GFN1-xTB (tight binding) run on GeSi₈C (Imm2, orthorhombic), +2.25% shear deformation between [010] and [100] finished: computed band gap = 0.15 eV
MS2 run on ZrMoN₂ (P-3m1, trigonal), P-3m1 ordering, 8% unlike pairs finished: computed band gap = 0.00 eV